First-principles data

ordered Hf1.5Zr0.5CN (space group P4mm) (on the lattice of Hf3TiC2N2) was studied in HSE12s, where its density of electronic states g(E) within roughly 0.2 eV on either side of the Fermi level equals 0.157 states/eV per atom.